Simulation summary

Calculations on magnesium tellurite (MgTeO₃) [P3̄1c] with hybrid DFT (HSE06) yield a calculated Eg (direct) of 4.82 eV. Calculations on FeP₅Si₃ [P1] with r2SCAN+rVV10 yield a net spin moment of 0.00 μB/atom. With DFT (r2SCAN), we obtain for HfLaO [Pmma] an atomic volume of 18.9 Å³/atom. With DFT (r2SCAN), we obtain for Au₃Fe₃MoSnZn [P3m1] a net spin moment of 0.00 μB/atom. With DFT (r2SCAN), we obtain for GaHf₃N₅ [Pm] an atomic volume of 12.8 Å³/atom. Calculations on AuSe₃V [C2/m] with r2SCAN+rVV10 yield a density of 7.09 g/cm^3, an energy above the lowest-energy combination of other phases of 62 meV/atom, a cohesive energy of 3.86 eV/atom and a density of states at the Fermi level of 0.21 per eV per atom. With DFT (r2SCAN), we obtain for HfSi3 [Pmma] a density of 6.36 g/cm^3, an energy above the lowest-energy combination of other phases of 41 meV/atom, a cohesive energy of 5.48 eV/atom and a density of states at the Fermi level of 0.18 per eV per atom. With hybrid DFT (HSE06), we obtain for YB3O6 [P-1] a calculated electronic band gap of 7.45 eV. Calculations on N₂O₇Si [P1] with r2SCAN+rVV10 yield a density of 2.20 g/cm^3, an energy above the lowest-energy combination of other phases of 17 meV/atom and a cohesive energy of 4.48 eV/atom. With the RPA on formation and cohesion (on r2SCAN's orbitals), we obtain for CaLaNi [Cmcm] a random-phase-approximation (RPA) formation energy of -0.15 eV/atom. Calculations on Sb₃SrZn [P2₁/m] (spin-unpolarized) with DFT (r2SCAN) yield a density of 5.54 g/cm^3, a cohesive energy of 2.66 eV/atom and a density of states at the Fermi level of 0.401 per eV per atom. Calculations on hexagonal FeInO3 [P63/mmc] with r2SCAN+U+rVV10 yield a stabilization energy of the most stable spin configuration found, collinear or not, relative to the trial's own configuration of 12.4 meV per magnetic atom, a noncollinear stabilization energy with the crystal structure held fixed of 16.4 meV per magnetic atom, an angle between the closest noncollinear magnetic moments of 120 degrees, an energy gain of noncollinear order over the lowest collinear state of 12.4 meV per magnetic atom, an E(lowest coplanar or collinear) − E(noncoplanar) of 0.0 meV per magnetic atom and a stabilisation of the most favourable collinear or non-collinear magnetic structure with respect to FM of 207 meV per magnetic atom.